{"compound": "Ni2ZrCaAs2", "space_group": "P-3m1", "method": "DFT (r2SCAN)", "average surface energy γ_avg of the Wulff particle [J/m^2]": 1.252, "surface area fraction of the dominant form on the equilibrium crystal shape [%]": 33, "flatness of the Wulff construction": 1.07, "crystal elongation from the Wulff construction": 1, "degree of sphericity of the equilibrium crystal habit": 0.97, "formation energy of a 5 nm nanoparticle [eV/atom]": -0.798}
{"compound": "ilmenite-type MgGeO3", "space_group": "R-3", "method": "DFT (r2SCAN)", "average surface energy γ_avg of the Wulff particle [J/m^2]": 1.41, "surface area fraction of the dominant form on the equilibrium crystal shape [%]": 24, "flatness of the Wulff construction": 1.28, "crystal elongation from the Wulff construction": 1, "degree of sphericity of the equilibrium crystal habit": 0.95, "formation energy of a 5 nm nanoparticle [eV/atom]": -2.235}